Compound	System	Method	Remark	Result
the gas-phase ligand exchange Pt(MeCp)(CH3)3 + Al(CH3)2Cl → Pt(MeCp)(CH3)2Cl + Al(CH3)3	-	r2SCAN-D4//ωB97X-D3(BJ)	not checked against measurements	transition-state enthalpy at 298 K (relative to the separated reactants, singlet path, step 1 of 2) 41.2 kJ/mol
gas-phase oxidative addition of SiH4 to Ni(PF3)3 to form NiH(SiH3)(PF3)3	-	r2SCAN-D4//ωB97X-D3(BJ)	the same calculation in ωB97M-V missed its lab check on activation energies; part of the path wasn't followed, so the barrier may be higher	transition-state enthalpy at 298 K (relative to the separated reactants, triplet path) 157.3 kJ/mol
gas-phase oxidative addition of SiH2Cl2 to CuCl to form CuH(SiHCl2)Cl	-	PW6B95-D3(BJ)//ωB97X-D3(BJ)	the same calculation in ωB97M-V missed its lab check on activation energies; part of the path wasn't followed, so the barrier may be higher	transition-state enthalpy at 298 K (relative to the separated reactants, triplet path) 242.6 kJ/mol
reaction Rh(CH2CHCH2)(CO)2(g) + Si2H6(g) → Rh(SiH3)(CO)2(g) + SiH3CH2CHCH2(g)	-	PW6B95-D3(BJ)//ωB97X-D3(BJ)	not checked against measurements	transition-state enthalpy at 298 K (relative to the separated reactants, singlet path, step 2 of 2) 22.2 kJ/mol
the gas-phase ligand exchange Rh(acac)(cod) + Al(CH3)3 → Rh(CH3)(cod) + Al(acac)(CH3)2	acac: acetylacetonate, cod: 1,5-cyclooctadiene	PBE0-D3(BJ)//ωB97X-D3(BJ)	not checked against measurements; one step's saddle wasn't found in DFT	transition-state enthalpy at 298 K (relative to the separated reactants, singlet path, step 2 of 2) -79.6 kJ/mol
the gas-phase protolysis MoO2I2 + N2H4 → MoO2(NH2NH)I + HI	-	PW6B95-D3(BJ)//ωB97X-D3(BJ)	the same calculation in ωB97M-V missed its lab check on activation energies	transition-state enthalpy at 298 K (relative to the separated reactants, singlet path, step 1 of 2) 2.3 kJ/mol
gas-phase proton-transfer reaction NbBr5 + N2H4 → Nb(NH2NH)Br4 + HBr	-	PBE0-D3(BJ)//ωB97X-D3(BJ)	the same calculation in ωB97M-V missed its lab check on activation energies	transition-state enthalpy at 298 K (relative to the separated reactants, singlet path, step 1 of 2) -43.6 kJ/mol
gas-phase reaction Si(OCH3)3(CH2CH2CH3) + cyclo[OSiH2OSiH2OSiH2] → Si(OCH3)2(CH2CH2CH3)(OSiH2OSiH2OSiH2OCH3)	second reactant: a molecular model of a siloxane ring of three Si; surface modeled: silica	PW6B95-D3(BJ)//ωB97X-D3(BJ)	not checked against measurements; a lower saddle may exist	transition-state enthalpy at 298 K (relative to the separated reactants, singlet path, step 2 of 2) 25.3 kJ/mol
gas-phase ligand exchange Ir(EtCp)(cod) + Al(CH3)3 → Ir(CH3)(cod) + Al(EtCp)(CH3)2	cod: 1,5-cyclooctadiene	ωB97M-V//ωB97X-D3(BJ)	not checked against measurements	transition-state enthalpy at 298 K (relative to the separated reactants, singlet path, step 1 of 2) 96.8 kJ/mol
gas-phase oxidative addition Ir(EtCp) + CH4 → IrH(EtCp)(CH3)	-	ωB97M-V//ωB97X-D3(BJ)	this method missed its lab check on activation energies; strong spin-orbit coupling is left out	transition-state enthalpy at 298 K (relative to the separated reactants, singlet path, step 2 of 2) -50.6 kJ/mol
gas-phase reaction SiCl(CH3)3 + Si(OCH3)(OSiH3)3 → Si(CH3)3(OSi(OSiH3)3) + CH3Cl	second reactant: a molecular model of a methoxy group; surface modeled: silica	ωB97M-V//ωB97X-D3(BJ)	not checked against measurements; one step's saddle wasn't found in DFT	transition-state enthalpy at 298 K (relative to the separated reactants, singlet path, step 2 of 2) 224.4 kJ/mol
formation of W(BCl2O)Cl5 from WOCl4 and BCl3 via gas-phase addition	-	PW6B95-D3(BJ)//ωB97X-D3(BJ)	not checked against measurements	transition-state enthalpy at 298 K (relative to the separated reactants, singlet path, step 2 of 2) -2.1 kJ/mol
gas-phase ligand exchange Ru(dmpd)2 + Al(CH3)3 → Ru(dmpd)(CH3) + Al(dmpd)(CH3)2	dmpd: 2,4-dimethylpentadienyl	r2SCAN-D4//ωB97X-D3(BJ)	not checked against measurements	transition-state enthalpy at 298 K (relative to the separated reactants, singlet path, step 1 of 2) 54.6 kJ/mol
gas-phase reaction HfCpCl3 + SiH3OSiOSiH3 → Hf(SiCl(OSiH3)2)CpCl2	second reactant: a molecular model of a twofold Si, which is a silylene; surface modeled: silica	ωB97M-V//ωB97X-D3(BJ)	not checked against measurements; another of the model's groups binds in the highest saddle, which may lie too low	transition-state enthalpy at 298 K (relative to the separated reactants, singlet path, step 2 of 2) -48.1 kJ/mol
gas-phase ligand exchange Ru(Me-amd)2(CO)2 + BH3 → RuH(Me-amd)(CO)2 + BH2N(C(CH3)(NCH3))(CH3)	Me-amd: N,N'-dimethylacetamidinate	ωB97M-V//ωB97X-D3(BJ)	not checked against measurements	transition-state enthalpy at 298 K (relative to the separated reactants, singlet path, step 2 of 2) -82.1 kJ/mol
gas-phase ligand-exchange reaction HfF4 + SiH2Cl2 → HfHF3 + SiHCl2F	-	PBE0-D3(BJ)//ωB97X-D3(BJ)	not checked against measurements	transition-state enthalpy at 298 K (relative to the separated reactants, singlet path, step 2 of 2) 64.7 kJ/mol